We ran r²SCAN on Nb solute at the Σ11 (113)/[11̄0] symmetrical tilt grain boundary of bcc Mo (one impurity atom per 0.99 nm²) (remark: not checked against measurements) and found that its surface binding energy of the solute relative to a substitutional site in bulk Mo, negative for binding, at the most stable site on either fracture surface is -0.12 eV.